Simulation summary

When In at the Ru(0001)/β-Si3N4(0001) coincidence interface (most stable site, solute coverage 1 atom per 1.58 nm², 25:3 coincidence cell, 30° rotation, Si3N4 strained 2.6% and 2.6%) is calculated with r²SCAN (remark: an idealized interface, with no sites tried inside the Si3N4), the distance from the In solute to the nearest Ru atom is 2.69 Å, the distance from the In solute to the nearest N atom is 2.72 Å, the distance from the In solute to the nearest Si atom is 3.38 Å, the Q_Bader(In solute) is 0.75 e, the μ_Hirshfeld(In solute) is 0.00 Bohr magnetons and the volume of the Voronoi polyhedron around the In solute is 16.2 Å³.